DFT results

ordered Zr0.25Hf0.75O2 (C222, no. 21) by SevenNet-l3i5+D3(BJ) (machine-learned potential) => mean atomic volume 14.2 A^3/atom
ordered InAs0.5Sb0.5 (P-4m2, no. 115), at 4.5 GPa by SevenNet-l3i5 (machine-learned potential) => mean atomic volume 30.2 A^3/atom
InAlAsSb (R3m), -3.6% biaxial strain in the (0001) plane, other dimensions held by PBE => strain energy E_s 31.05 meV atom⁻¹, average in-plane stress (tensile positive) -5.064 GPa
Au4CoIn2Sn (Pmm2) by LDA => calculated band gap 0.00 eV
Ti5SnAs6 (C2/m, no. 12) by AM05 (remark: doubtful: it includes the strain energy of another functional's geometry) => E_form -0.66 eV atom⁻¹
AuCuSn2 (P3m1), -3.6% biaxial strain in the (0001) plane, other dimensions held by r2SCAN+D3(BJ) => density of states within about 0.4 eV of the Fermi energy 0.297 states/eV per atom
Cu7Co (Pmmm, no. 47) by EAM (force field) (remark: without LO-TO splitting) => ω_max(Γ) 285 1/cm
HfTaC2 (P4/mmm, no. 123) by LDA => E_form -0.87 eV atom⁻¹